Calculated properties

Crystal & Functional & Remark & Thermochemical threshold at 0 K [eV] \\
\hline
gas-phase dissociative electron attachment e⁻ + PH2(iPr) → PH(iPr)⁻ + H & ωB97M-V//ωB97X-D3(BJ) & not checked against measurements & 2.41 \\
gas-phase dissociative electron attachment e⁻ + Mo(iPr)F5 → MoF5 + iPr⁻ & r2SCAN-D4//ωB97X-D3(BJ) & not checked against measurements & 1.63 \\
gas-phase dissociative electron attachment e⁻ + Mo(NtBu)(NH2)2 → Mo(NtBu)(NH2)⁻ + NH2 & PBE0-D3(BJ)//ωB97X-D3(BJ) & not checked against measurements; a ground state's spin is unsure & 2.62 \\
the gas-phase dissociative ionization e⁻ + AlMe3 → AlMe2 + CH3⁺ + 2 e⁻ & CCSD(T)//ωB97X-D3(BJ) & not checked against measurements & 13.35 \\